the reactant complex of the gas-phase protolysis HfI4 + CH3SH → Hf(CH3S)I3 + HI, singlet | ωB97X-D3(BJ) | r(Hf–I) of the scissile bond 2.68 angstrom | Hf–I Mayer BO (bond cleaved in the reaction) 1.13 | r(H–S) of the scissile bond 1.34 angstrom | H–S Mayer BO (bond cleaved in the reaction) 0.94 | r(Hf–S) for the bond made in the reaction 2.74 angstrom | Mayer bond order (MBO) of the Hf–S bond created during the reaction 0.47